Within DFT (r2SCAN), fluorine interstitial (F_i) in a-InGaZnO4 quenched at a rate of 3 K/ps (charge -1, as a fluoride ion, with F bonded to Zn at 2.05 Å, Zn at 2.20 Å, In at 2.31 Å, In at 2.51 Å) (remark: a learned potential made the glass) is found to have a highest harmonic vibrational frequency of the defect atoms (host fixed) of 379 1/cm and a Bader charge on that F atom of -0.82 e.